Computed values

Calculations on rhombohedral KNbO3 (R3m) (under 6 GPa) with LDA yield an ε(0) of 115. Experimentally, KNbO3 (Amm2) at ambient pressure has a static permittivity of 1000 (component associated with r42).